| Formula | System | Functional | Remark | Lowest segregation energy relative to the same kind of site in bulk TiSi2 (negative if bound) [eV] |
|---|---|---|---|---|
| Co substituting for Si at the (011) twin boundary in C54 TiSi2 | 0.88 solute atoms per nm², with a the shortest axis and c the longest | r2SCAN | not checked against measurements | -0.53 |